Computed values

According to PBE0-1/3, Na2Lu2SbCl5 in I4/mmm (P = 1 GPa) has a computed E_g^dir of 2.044 eV.